Simulation summary

| Formula | Case | Method | Isotropic HFCC for ¹³C [MHz] | ¹³C anisotropic hyperfine parameter b (A∥ = a + 2b) [MHz] | net spin within the atom's Voronoi cell [electrons] | N_s↑ − N_s↓ in the atom's PAW sphere [electrons] | PAW-sphere p spin population of the atom [electrons] |
|---|---|---|---|---|---|---|---|
| 4H-carborundum | Ir interstitial defect, 4H polytype, charge 0, spin 1/2, about C1 symmetry, nucleus: C with 3 Si at 1.77 to 2.08 Å and 1 Ir at 1.93 Å, with the most spin | HSE06 hybrid DFT | 47.0 | 33.9 | 0.363 | 0.013 | 0.185 |